DFT results

| compound | case | method | remark | result |
|---|---|---|---|---|
| bare Mo(110) | band of the Si-C stretch of CH3 bonded to Si (one mode per cell) at the reacting site before the step Cl* + SiMe3* → SiMe3Cl (earlier: SiMe3Cl dissociates at its bond to Cl), 1.1 nm² cell | r2SCAN+rVV10 | such values missed their lab check in r2SCAN+rVV10 | harmonic frequency ω 662 cm^-1 |
| diamond cubic Si | pair made of a substitutional N dopant and interstitial C, spin magnetic moments of 1 and 0 μB in charge states 0 and -1, respectively | DFT (r2SCAN) | such values missed their lab check | spectral width of the emission at T = 0 K (h⁺ capture, initial q = -1) 0.16 eV |
| surface reaction RuH(PF₃)₃_ads → RuH(PF₃)₂_ads + PF₃_ads at the Al/Ru-terminated (110) surface of RuAl | - | RPBE//rev-vdW-DF2 | this method puts whole depositions too far uphill | surface reaction energy ΔE, each adsorbate in its own cell -0.54 eV |
| splitting of Ta(CH₃)₃Cl₂* into Ta(CH₃)₂Cl₂* and CH₃* on the silicon-terminated (101̄2) face of TaSi₂ already carrying 7.9 adsorbed chlorine atoms per square nanometer | supercell area of 1.53 nm² | RPBE//rev-vdW-DF2 | the surface itself rearranges; counts from the reactant's rearranged layer; the top may be too high, as its layer is in a higher form than the reactant's; may include a further rebuilding of the surface; DFT didn't follow the whole path; it binds differently on the clean surface | difference in gas-referenced transition-state energy between the covered and clean surfaces (covered − clean) 0.56 eV |